First-principles data

Within r²SCAN+rVV10 on rescaled r²SCAN geometries, P bound to a monovacancy in cubic iridium (Fm3̄m) (remark: not checked against measurements; the small cell strains the interstitial, raising its energy) is found to have a log₁₀(N_vac/N_host) for a trapped P fraction of 0.5 at T = 100 °C of -55.5, a log₁₀(N_vac/N_host) for a trapped P fraction of 0.5 at T = 400 °C of -31.8 and a log₁₀(N_vac/N_host) for a trapped P fraction of 0.5 at T = 800 °C of -20.8.